Calculated properties

| Formula | Space group | Theory | E_form [eV per atom] | experiment |
|---|---|---|---|---|
| LiSn | I41/amd | r2SCAN+rVV10 | -0.3 | LiSn (ζ): formation enthalpy = -70.2 kJ/mol |
| KNb3S6 | P21/m | r²SCAN | -1.4 | - |